* Ti2MnFe3Ge2 (space group P-4m2): r2SCAN ΔHf -0.2 eV atom⁻¹
* Ba3MnO4 (space group P-421c): r²SCAN+U theoretical density 5.59 g/cm³
* Mg2Hf3O8 (space group P4_332): evGW0 from r²SCAN evGW0 direct band gap 7.79 eV
* Pr4PdO7 (space group C2/m): r²SCAN+rVV10 (remark: 4f levels left out) calculated band gap Eg 0.8 eV